monoclinic FeS3TlV [P21/m, #11]
functional: r²SCAN shifted to the HSE06 gap
refractive index at long wavelengths: 3.12
electronic permittivity: 9.75
refractive index at 589 nm: 3.59
birefringence at long wavelengths: 0.465
birefringence at 589 nm: 0.902
onset of direct absorption at 1 per μm: 1.37 eV